Simulation summary

Task: estimate the r2SCAN+rVV10 result for a C atom (in C7H19HfN2O; bonded to 3 H and N; 3.1 Å above the adsorbate-free surface's top heavy atom) of the adsorbed product of the step O-Hf(NEtMe)3* + MeOH → O-Hf(NEtMe)2(OMe)* + HNEtMe (earlier: Hf(NEtMe)4 binds at O-H and loses NEtMe as HNEtMe) on OH-terminated α-cristobalite SiO$_{2}$(101) bearing 4.9 single Si–OH groups per square nanometer (adsorbed at a surface density of 0.61 × 10¹⁴ per cm²) (remark: the product may have lower forms).
Answer: carbon–hydrogen bond length 1.10 Å and carbon–nitrogen bond length 1.45 Å

Q: What does r2SCAN+rVV10 give for a C atom (in C3H9Si; bonded to 3 H and Si, and to Al of the surface) of reacted SiMe4 (split into C3H9Si (on Al and N) and CH3 (on Al)) on bare (10-10) face of AlN (adsorbed at a surface density of 1.08 × 10¹⁴ per cm²) (remark: other products may be lower)?
A: The carbon–hydrogen bond length is 1.10 Å, the carbon–silicon bond length is 1.94 Å, the adsorbate–surface C–Al bond length is 2.32 Å and the Δz above the uppermost heavy atom of the adsorbate-free surface is 2.1 Å.

Q: What does r2SCAN+rVV10 give for a C atom (bonded to 3 H and C) of intact adsorbed BuNH2 on Si(100)-(2×1) with the dangling bond of every dimer atom saturated by one Cl (adsorbed at a surface density of 0.85 × 10¹⁴ per cm²)?
A: The carbon–hydrogen bond length is 1.09 Å, the internuclear distance of the carbon-carbon bond is 1.52 Å and the Δz above the uppermost heavy atom of the adsorbate-free surface is 3.2 Å.

Q: What does r2SCAN+rVV10 give for a C atom (in C5H7O2; bonded to H and 2 C) of reacted acetylacetone (enol) (split into C5H7O2 (on Hf) and H (on O)) on hydroxylated m-HfO$_{2}$(-111) slab with 2.3 singly coordinated and 2.3 bridge-bonded OH groups per nm² of surface (adsorbed at a surface density of 0.76 × 10¹⁴ per cm²) (remark: other products may be lower)?
A: The carbon–hydrogen bond length is 1.08 Å, the minimum bond distance r$_{min}$(C–C) is 1.40 Å, the longest C-C bond distance is 1.41 Å and the Δz above the uppermost heavy atom of the adsorbate-free surface is 2.0 Å.

Q: What does r2SCAN+rVV10 give for a C atom (bonded to H and 2 C; one of 3 alike) of intact adsorbed pyridine on clean α-Al$_{2}$O$_{3}$(0001) (adsorbed at a surface density of 0.73 × 10¹⁴ per cm²)?
A: The carbon–hydrogen bond length is 1.08 Å, the minimum bond distance r$_{min}$(C–C) is 1.38 Å, the longest C-C bond distance is 1.39 Å and the Δz above the uppermost heavy atom of the adsorbate-free surface is 4.4 Å.

Q: What does r2SCAN+rVV10 give for a C atom (in C8H10O2Ru; bonded to 2 H, C and Ru; one of 2 alike) of the adsorbed product of the step Ru(dmbd)(CO)3 → Ru(dmbd)(CO)2* + CO* (dmbd = 2,3-dimethylbutadiene) on clean (0001) surface of ruthenium (adsorbed at a surface density of 0.99 × 10¹⁴ per cm²) (remark: the product may have lower forms)?
A: The carbon–hydrogen bond length is 1.08 Å, the internuclear distance of the carbon-carbon bond is 1.42 Å, the carbon–ruthenium bond length is 2.20 Å and the Δz above the uppermost heavy atom of the adsorbate-free surface is 4.2 Å.

Task: estimate the r2SCAN+rVV10 result for a C atom (bonded to H and 2 C, and to Ni of the surface; one of 2 alike) of intact adsorbed aniline on bare NiSi(010), in the setting Pnma, whose b is the shortest axis (coverage 0.89 per nm²) (remark: the thin slab distorts; the surface is metastable, as it has a lower form).
Answer: carbon–hydrogen bond length 1.09 Å, minimum bond distance r$_{min}$(C–C) 1.38 Å, longest C-C bond distance 1.50 Å, adsorbate–surface C–Ni bond length 2.21 Å and Δz above the uppermost heavy atom of the adsorbate-free surface 2.0 Å

Q: What does r2SCAN+rVV10 give for a C atom (in C6H15NSi; bonded to 3 H and C; one of 4 alike) of reacted SiH3(NiPr2) (split into C6H15NSi (on Al and Ru) and 2 × H (on Ru)) on bare (110) face of RuAl (adsorbed at a surface density of 1.00 × 10¹⁴ per cm²) (remark: other products may be lower)?
A: The carbon–hydrogen bond length is 1.09 Å, the internuclear distance of the carbon-carbon bond is 1.53 Å and the Δz above the uppermost heavy atom of the adsorbate-free surface is 4.4 Å.

Task: estimate the r2SCAN+rVV10 result for a C atom (bonded to 3 H and N; one of 8 alike) of intact adsorbed Sn(NMe2)4 on (2×2) phase of fcc-site O on Ir(111) at 1/4 ML coverage (adsorbed at a surface density of 0.98 × 10¹⁴ per cm²) (remark: partly dissociated, with a bond stretched by over 18%).
Answer: carbon–hydrogen bond length 1.09 Å, carbon–nitrogen bond length 1.47 Å and Δz above the uppermost heavy atom of the adsorbate-free surface 1.7 Å

Q: What does r2SCAN+rVV10 give for a C atom (in CH3; bonded to 3 H, and to Si of the surface) of reacted AlMe2(OiPr) (split into C4H10AlFO (with F from the slab, on F) and CH3 (on Si)) on β-Si3N4(0001) with 6.0 F and 6.0 NH per nm² (adsorbed at a surface density of 0.67 × 10¹⁴ per cm²) (remark: other products may be lower)?
A: The carbon–hydrogen bond length is 1.09 Å, the adsorbate–surface C–Si bond length is 1.85 Å and the Δz above the uppermost heavy atom of the adsorbate-free surface is 0.4 Å.

Q: What does r2SCAN+rVV10 give for a C atom (bonded to H, 2 C and Ru; one of 7 alike) of intact adsorbed Ru(EtCp)2 on clean (-111) face of ZrO$_{2}$ in the monoclinic phase (adsorbed at a surface density of 0.75 × 10¹⁴ per cm²)?
A: The carbon–hydrogen bond length is 1.08 Å, the internuclear distance of the carbon-carbon bond is 1.43 Å, the carbon–ruthenium bond length is 2.18 Å and the Δz above the uppermost heavy atom of the adsorbate-free surface is 5.7 Å.

Task: estimate the r2SCAN+rVV10 result for a C atom (in C4H9S; bonded to 3 H and C) of reacted BuSH (split into C4H9S (on Mo) and H (on Mo)) on Mo(110), with half a layer of O in threefold hollows (2×1) (coverage 0.89 per nm²) (remark: other products may be lower).
Answer: carbon–hydrogen bond length 1.09 Å, internuclear distance of the carbon-carbon bond 1.52 Å and Δz above the uppermost heavy atom of the adsorbate-free surface 3.1 Å

Q: What does r2SCAN+rVV10 give for a C atom (bonded to 2 H, C and S) of intact adsorbed EtSH on amorphous InGaZnO$_{4}$ with 6.9 OH groups/nm² (adsorbed at a surface density of 0.86 × 10¹⁴ per cm²) (remark: one small patch, and a learned potential made the glass; the surface is metastable, as it has a lower form)?
A: The carbon–hydrogen bond length is 1.09 Å, the internuclear distance of the carbon-carbon bond is 1.52 Å, the carbon–sulfur bond length is 1.83 Å and the Δz above the uppermost heavy atom of the adsorbate-free surface is 1.3 Å.

Task: estimate the r2SCAN+rVV10 result for a C atom (bonded to H and 2 C, and to Si and Co of the surface) of intact adsorbed MgCp2 on clean CoSi$_{2}$(111) surface with Si–Co–Si trilayer termination (adsorbed at a surface density of 0.91 × 10¹⁴ per cm²) (remark: partly dissociated, with a bond stretched by over 18%).
Answer: carbon–hydrogen bond length 1.18 Å, internuclear distance of the carbon-carbon bond 1.47 Å, adsorbate–surface C–Si bond length 2.08 Å, adsorbate–surface C–Co bond length 2.20 Å and Δz above the uppermost heavy atom of the adsorbate-free surface 1.6 Å